DFT results

Calculations on a Ga atom (bonded to 4 O; to 5 O without the defect; 3.19 Å from the defect) at interstitial H (charge -1; as H on metal; nearest metals Zn at 1.7 Å, In at 1.8 Å, Zn at 2.9 Å, Ga at 3.2 Å and In at 3.4 Å) in amorphous InGaZnO4 cooled from the melt at 270 K/ps with DFT-r2SCAN (remark: such values missed their lab check; a learned potential made the glass; usually not the lowest form at this charge; includes a lasting rearrangement of the glass) yield a quadrupole interaction constant C_Q of the ⁷¹Ga nucleus of -17.2 MHz and an asymmetry ηQ of the quadrupole coupling tensor of 0.28.